a Si dangling bond (backed by two C and one N) near the interface of nitrided SiO2 on 4H-SiC(11-20), 0.6 Å into the 4H-SiC from interface 2, total charge 0, reaction: Si• + H2O → Si-OH + H; HSE06 + transition-state theory with a kT/h prefactor (remark: one path at one site in one model; the bonds that change differ from those named; an end point may not be fully relaxed; not checked against measurements); log10 of the zero-point-corrected reverse rate per second (at 125 °C): 3.2; log10 of the zero-point-corrected reverse rate per second (at 400 °C): 7.4
near-interface Si dangling bond with two Si and one O back-bonds at SiO2 on Si-strained Si0.75Ge0.25(001), 0.7 Å into the Si0.75Ge0.25 from interface 2, total charge 0, reaction: Si-H + HF → Si-F + H2; RPBE + transition-state theory with a kT/h prefactor (remark: one path at one site in one model; an end point may not be fully relaxed; the products have a lower arrangement; not checked against measurements); log10 of the zero-point-corrected reverse rate per second (at 125 °C): -2.9; log10 of the zero-point-corrected reverse rate per second (at 400 °C): 3.8
an O vacancy near the interface of amorphous SiO2 on amorphous InGaZnO4, 6.4 Å into the amorphous InGaZnO4 from interface 1, total charge 0, reaction: the O vacancy + H2 → 2 H on its cations; r2SCAN + transition-state theory with a kT/h prefactor (remark: one path at one site in one model; may include a change elsewhere in the stack; not checked against measurements); log10 of the zero-point-corrected reverse rate per second (at 125 °C): -2.7; log10 of the zero-point-corrected reverse rate per second (at 400 °C): 3.9
interface between SiO2 and Si(110), Si dangling bond (backed by three Si, a centre of the Pb family) near the interface, 0.7 Å into the Si from interface 2, total charge 0, reaction: Si• + H2O → Si-OH + H; r2SCAN+rVV10 + transition-state theory with a kT/h prefactor (remark: one path at one site in one model; the bonds that change differ from those named; the released atom ends up bonded, not free; the products have a lower arrangement; not checked against measurements); log10 of the zero-point-corrected reverse rate per second (at 125 °C): 6.6; log10 of the zero-point-corrected reverse rate per second (at 400 °C): 9.4
host-network oxygen near the interface of a-InGaZnO4 covered by a-Al2O3, 5.1 Å into the amorphous Al2O3 from interface 2, total charge +1, reaction: O-H → H on another O, sought towards the channel's middle; HISS + transition-state theory with a kT/h prefactor (remark: one path at one site in one model; not checked against measurements); log10 of the zero-point-corrected reverse rate per second (at 125 °C): -1.2; log10 of the zero-point-corrected reverse rate per second (at 400 °C): 4.8
unsaturated Ga bond with As_2O back-bonds near the interface of Al2O3 on cation-terminated In0.5Ga0.5As(001), 0.5 Å into the In0.5Ga0.5As from interface 2, the lower cation-terminated (001) face of In0.5Ga0.5As against Al2O3, total charge 0, reaction: Ga-H + HF → Ga-F + H2; RPBE + transition-state theory with a kT/h prefactor (remark: one path at one site in one model; not checked against measurements); log10 of the zero-point-corrected reverse rate per second (at 125 °C): 3.4; log10 of the zero-point-corrected reverse rate per second (at 400 °C): 7.5
near-interface regular Al–O bond, a-Al2O3 on a-InGaZn4O7, 0.9 Å into the amorphous Al2O3 from interface 1, total charge 0, reaction: Al-O + H2 → Al-H + H-O; r2SCAN+rVV10 + transition-state theory with a kT/h prefactor (remark: one path at one site in one model; not checked against measurements); log10 of the zero-point-corrected reverse rate per second (at 125 °C): 9.0; log10 of the zero-point-corrected reverse rate per second (at 400 °C): 10.8
a-HfO2/a-In2O3 interface with a nearby oxygen vacancy, 0.7 Å into the amorphous HfO2 from interface 2, total charge 0, reaction: the O vacancy + H2 → 2 H on its cations; RPBE + transition-state theory with a kT/h prefactor (remark: one path at one site in one model; the H2 is bound to the site; more than one step, with one saddle converged; not checked against measurements); log10 of the zero-point-corrected reverse rate per second (at 125 °C): 3.8; log10 of the zero-point-corrected reverse rate per second (at 400 °C): 7.8
an O vacancy near the interface of amorphous HfO2 on amorphous In3GaZn2O8, 0.0 Å into the amorphous HfO2 from interface 2, total charge 0, reaction: the O vacancy + H2 → 2 H on its cations; r2SCAN+rVV10 + transition-state theory with a kT/h prefactor (remark: one path at one site in one model; may include a change elsewhere in the stack; an end point may not be fully relaxed; not checked against measurements); log10 of the zero-point-corrected reverse rate per second (at 125 °C): 5.2; log10 of the zero-point-corrected reverse rate per second (at 400 °C): 8.6
Si_2O≡Si dangling bond near the interface in Si(001)/SiO2/HfO2, 0.5 Å into the Si from interface 4, the lower (001) face of Si against SiO2, total charge 0, reaction: Si-H + H2O → Si-OH + H2; RPBE + transition-state theory with a kT/h prefactor (remark: one path at one site in one model; more than one step, with one saddle converged; the products have a lower arrangement; not checked against measurements); log10 of the zero-point-corrected reverse rate per second (at 125 °C): -3.6; log10 of the zero-point-corrected reverse rate per second (at 400 °C): 3.4
N dangling bond (backed by three Ga) near the interface of Si3N4 on the polar faces of GaN, 0.8 Å into the GaN from interface 2, the N face, (000-1), of GaN against Si3N4, total charge 0, reaction: N-H + H′2 → N-H′ + HH′; HISS + transition-state theory with a kT/h prefactor (remark: one path at one site in one model; an end point may not be fully relaxed; more than one step, with one saddle converged; not checked against measurements); log10 of the zero-point-corrected reverse rate per second (at 125 °C): 1.4; log10 of the zero-point-corrected reverse rate per second (at 400 °C): 6.3
an O vacancy near the interface of amorphous HfO2 on amorphous InGaZn4O7, 2.9 Å into the amorphous InGaZn4O7 from interface 2, total charge 0, reaction: the O vacancy + H2 → 2 H on its cations; r2SCAN + transition-state theory with a kT/h prefactor (remark: one path at one site in one model; not checked against measurements); log10 of the zero-point-corrected reverse rate per second (at 125 °C): -4.2; log10 of the zero-point-corrected reverse rate per second (at 400 °C): 3.0
host-network oxygen near the interface of a-InGa3Zn2O8 covered by a-Al2O3, 1.2 Å into the amorphous Al2O3 from interface 1, total charge +1, reaction: O-H → H on another O, sought towards the channel's middle; r2SCAN + transition-state theory with a kT/h prefactor (remark: one path at one site in one model; the products have a lower arrangement; not checked against measurements); log10 of the zero-point-corrected reverse rate per second (at 125 °C): 1.5; log10 of the zero-point-corrected reverse rate per second (at 400 °C): 6.4
a-Al2O3/a-In3GaZn2O8 interface with a nearby oxygen vacancy, 1.4 Å into the amorphous Al2O3 from interface 2, total charge +1, reaction: H in the O vacancy → the vacancy + H on a nearby anion; r2SCAN + transition-state theory with a kT/h prefactor (remark: one path at one site in one model; the products have a lower arrangement; not checked against measurements); log10 of the zero-point-corrected reverse rate per second (at 125 °C): 7.2; log10 of the zero-point-corrected reverse rate per second (at 400 °C): 9.7
an O vacancy near the interface of GeO2 on Ge(001), 0.6 Å into the amorphous GeO2 from interface 1, total charge 0, reaction: Ge-Ge + HF → Ge-F + H-Ge; r2SCAN+rVV10 + transition-state theory with a kT/h prefactor (remark: one path at one site in one model; the bonds that change differ from those named; may include a change elsewhere in the stack; the products have a lower arrangement; not checked against measurements); log10 of the zero-point-corrected reverse rate per second (at 125 °C): -7.8; log10 of the zero-point-corrected reverse rate per second (at 400 °C): 0.9
near-interface oxygen vacancy in the a-Al2O3/ZnO(11-20) stack, 3.8 Å into the ZnO from interface 1, total charge +1, reaction: H in the O vacancy → the vacancy + H on a nearby anion; HSE06 + transition-state theory with a kT/h prefactor (remark: one path at one site in one model; the products have a lower arrangement; not checked against measurements); log10 of the zero-point-corrected reverse rate per second (at 125 °C): -0.6; log10 of the zero-point-corrected reverse rate per second (at 400 °C): 5.2